First-principles data

Q: What does transition-state theory on r2SCAN+rVV10 give for the reaction [C2H5O]* + MoCl5 → Cl* + [C2H5O]MoCl4 at a full inhibitor layer of ethanol (bound by EtOH + OH* → C2H5O* + H2O; 3.4 per nm²), less one molecule per cell, on amorphous SiO2 with 4.1 OH/nm² (1.45 nm² cell, gas at 10 Pa) (remark: not checked against measurements; one patch of a glass that a learned potential made; the slab has a lower form; with estimated vibrations)?
A: The log10 of the net rate per site in s⁻¹ at 250 °C, ignoring competing reactions is -4.2, the log10 of the net rate per site in s⁻¹ at 400 °C, ignoring competing reactions is -3.4 and the log10 of the net rate per site in s⁻¹ at 550 °C, ignoring competing reactions is -2.9.